Simulation summary

a-Al2O3 with an OH site density of 7.2 sites/nm², (1-ethyl-1,4-cyclohexadiene)(ethylbenzene)ruthenium adsorbed, in-plane cell area 1.11 nm² | HSE06-D3(BJ)//r²SCAN+rVV10 (remark: not checked against measurements; one patch of a glass that a learned potential made; the slab has a lower form) | adsorption energy for molecular (undissociated) adsorption, negative if favourable -1.36 eV